Calculated properties

dangling bond of Ge3≡Ge• type near the Ge(001)/GeO2 interface, 1.5 Å into the Ge from interface 2 / TASK (remark: one site in one model; shallow levels aren't counted) / stable defect charge state q from VBM to CBM of Ge: -1 e
InGaZnO4 in the amorphous state, reaction In-O + H2O → In-OH + H-O of one molecule with one In-O bond, at one 2.19 Å bond picked as typical, with the attacked In bonded to 6 O, and the leaving O to 4 In at angles of 108°, 112° and 139° to the bond, before the molecule comes / r²SCAN+rVV10 (remark: a learned potential made the glass) / attacked-In Bader charge: 1.96 e / Bader charge q(O) of the leaving atom: -1.28 e
amorphous In2O3, O atom (bonded to 3 In; 3.79 Å from the defect) at an O vacancy (charge 0; the missing O was bonded to 3 In; nearest metals In at 1.7 Å, In at 2.0 Å, In at 2.6 Å, In at 3.8 Å and In at 3.8 Å) / LAK on r²SCAN geometries (remark: such values missed their lab check; a learned potential made the glass; it may ionize in a larger cell) / electric quadrupole coupling constant C_Q of the O-17 nucleus: 3.33 MHz
isolated Ru adatom on W(110) whose top layer contains Ge at a fraction of 1/4 / r²SCAN+rVV10 (remark: the added element's arrangement is assumed) / energy change when the adatom swaps with a surface atom: -1.192 eV
the gas-phase reaction InMe2(SiCl3) → InMe2 + SiCl3 / a collision-limit estimate on ωB97M(2)//PBE0-D3(BJ) (remark: not checked against measurements) / common logarithm of an upper bound on the high-pressure-limit rate constant in s⁻¹ at 200 °C: -12.3 / common logarithm of an upper bound on the high-pressure-limit rate constant in s⁻¹ at 300 °C: -6.9 / common logarithm of an upper bound on the high-pressure-limit rate constant in s⁻¹ at 400 °C: -3.1
ZrO2 in the polar orthorhombic Pca2_1 structure with Gd replacing 6.25% and Ti replacing 3.12% of the cations, charge-balanced by vacancies on 1.56% of the O sites, stress-free, one quasi-random Zr29Gd2TiO63 cell / r²SCAN+rVV10 / ECN(Gd): 6.8 / d_mean(Gd), bond length: 2.305 angstrom / ECN(Zr): 6.6 / d_mean(Zr), bond length: 2.144 angstrom / ECN(Ti): 5.6 / d_mean(Ti), bond length: 1.986 angstrom
fluorinated rutile SnO2(110) (9.3 F/nm²), reaction Sn(HCOO)* + 3 F* → Sn vacancy + SnF3(HCOO)(g) at a top Sn atom (originally bonded to 5 O and 1 F), 1.29 nm² cell / ωB97M-V//r²SCAN+rVV10 (remark: not checked against measurements; a state may be metastable; sensitive to the slab's thickness) / desorption energy of the volatile etch product: 5.73 eV
Bi in place of Cu at a Σ5 symmetric tilt grain boundary in FCC Cu (boundary plane (210), tilt axis [001]), one Bi atom per 0.14 nm² of boundary, pulled along its normal at 0 K with the lateral lattice held, 30-site bicrystal 3.6 Å across at its narrowest with boundaries 12 Å apart / r²SCAN (remark: not checked against measurements) / relative change in ideal tensile strength σ_max from the clean-boundary value: -44.7 %
C54 TiSi2(001) / about 5 Å of melt-quenched TiN / C54 TiSi2(001) junction, the lowest in energy of 3 small samples, listed from the bottom up, close-packed rows parallel, with a the shortest axis and c the longest / r²SCAN + Landauer transport (remark: this method missed its lab check on sharp joins of pure metals; a learned potential made the glass; the film has reacted with the leads) / areal resistance: 4.21 fΩ m² / average electron reflection coefficient: 69.4 % / Landauer conductance per unit area: 0.1649 ×10¹⁵ S/m²
tantalum carbide [Fm-3m], O_{i} diffusion, at the highest saddle for diffusion in three dimensions, O next to 1 C and 3 Ta / r²SCAN (remark: rough, from a coarse k-mesh) / relaxation volume ΔV_rel: 10.1 Å3
amorphous In-Ga-Zn oxide (In:Ga:Zn = 1:1:4), O atom (bonded to 4 Zn; 3.12 Å from the defect) at an O vacancy holding one H (charge -1; as H on metal; the missing O was bonded to 1 Ga and 3 Zn; nearest metals Ga at 1.7 Å, Zn at 2.0 Å, Zn at 2.5 Å, Zn at 2.6 Å and Zn at 3.3 Å) / HSE06 on r²SCAN geometries (remark: such values missed their lab check; a learned potential made the glass; it may ionize in a larger cell; metals trap two of the electrons, and in HSE06 such forms are almost never as stable as charge +1; includes a lasting rearrangement of the glass) / electric quadrupole coupling constant C_Q of the O-17 nucleus: -2.80 MHz
an O vacancy near the interface of amorphous Al2O3 on amorphous SiO2, 2.1 Å into the amorphous Al2O3 from interface 1, total charge +1, reaction: H in the O vacancy → the vacancy + H on a nearby anion / r²SCAN + harmonic transition-state theory (remark: one path at one site in one model; the products have a lower arrangement; only H's modes are counted; no tunnelling; not checked against measurements) / reverse H/D kinetic isotope effect at 125 °C: 3.6 / reverse H/D kinetic isotope effect at 400 °C: 2.3
gaseous Hf(NEt2)2⁺, doublet, rearranged, cation of: bis(diethylamido)hafnium / ωB97X-D3(BJ) / ZPE correction: 7.596 eV
bare NiSi(010), in the setting Pnma, whose b is the shortest axis, P atom (in PH2; bonded to 2 H, and to 2 Si of the surface) of reacted PH3 (split into PH2 (on Si) and H (on Si)), coverage 0.89 per nm² / r²SCAN ΔSCF on r²SCAN+rVV10 geometries (remark: its lab check passed, but had no case like this; the thin slab distorts; the surface is metastable, as it has a lower form; other products may be lower) / binding energy of the P 2p3/2 photoemission line (zero at the Fermi level, calibrated using one measured line): 130.32 eV
gaseous SiFClBrI⁺, doublet, cation of: bromochlorofluoroiodosilane / ωB97X-D3(BJ) / R_Si–F: 1.559 angstrom / R_Si–Cl: 1.965 angstrom / R_Si–Br: 2.181 angstrom / R_Si–I: 2.460 angstrom / bond angle ∠(Br–Si–Cl): 117 deg / bond angle ∠(Br–Si–F): 113 deg
the aqueous reaction HF + Zr(OH)3(OSi(OH)3) → SiF(OH)3 + Zr(OH)4, undissociated molecules at 1 mol/L in pure water, no explicit solvent / ωB97M-V/SMD//B3LYP-D4 (remark: checked against only a few measurements; the continuum hydrates HF too weakly) / Gibbs free energy of reaction at 25 °C: -21.4 kJ mol⁻¹ / electronic reaction energy: -6.9 kJ mol⁻¹